According to DFT-r2SCAN, a Zn atom (bonded to 5 O; 3.84 Å from the defect) at an O vacancy (charge +2; the missing O was bonded to 2 In and 1 Zn; nearest metals Zn at 2.1 Å, In at 2.4 Å, In at 2.4 Å, Zn at 3.0 Å and In at 3.3 Å) in amorphous oxide with a metal composition of In:Ga:Zn = 5:1:6 (remark: such values missed their lab check; a learned potential made the glass; includes a lasting rearrangement of the glass) has a ⁶⁷Zn quadrupole coupling C_Q (eQV_zz/h) of 13.9 MHz and a η (EFG) of 0.72. According to LAK on r²SCAN geometries, a Zn atom (bonded to 4 O; 2.54 Å from the defect) at interstitial H (charge -1; as a hydroxyl; nearest metals Ga at 2.4 Å, Zn at 2.5 Å, Zn at 2.5 Å, Zn at 2.7 Å and Ga at 2.7 Å) in amorphous In-Ga-Zn oxide (In:Ga:Zn = 1:3:2) (remark: such values missed their lab check; a learned potential made the glass; metals trap two of the electrons, and in HSE06 such forms are almost never as stable as charge +1; includes a lasting rearrangement of the glass) has a ⁶⁷Zn quadrupole coupling C_Q (eQV_zz/h) of 24.0 MHz. At the HSE06 on r²SCAN geometries level, a Zn atom (bonded to 4 O; 3.54 Å from the defect) at interstitial H (charge +1; as a hydroxyl; nearest metals Zn at 2.3 Å, Zn at 2.5 Å, Zn at 2.5 Å, In at 2.6 Å and Ga at 2.7 Å) in amorphous In-Ga-Zn oxide (In:Ga:Zn = 1:1:4) (remark: such values missed their lab check; a learned potential made the glass) shows a ⁶⁷Zn quadrupole coupling C_Q (eQV_zz/h) of -22.1 MHz. According to r²SCAN with semicore states, a Zn atom (bonded to 4 O at 1.87 to 2.17 Å) in amorphous ternary oxide containing indium and zinc in a mole ratio of 1 to 1 (defect-free, quenched sample 4) (remark: such values missed their lab check; a learned potential made the glass; the sign means little, as η is near 1) has a ⁶⁷Zn quadrupole coupling C_Q (eQV_zz/h) of 23.8 MHz.